DFT results

Hg$_2$O$_2$HBr (space group Cmmm) by HSE06 → theoretical least direct gap 2.44 eV, theoretical band gap with spin-orbit coupling 2.05 eV, theoretical least direct gap with spin-orbit coupling 2.42 eV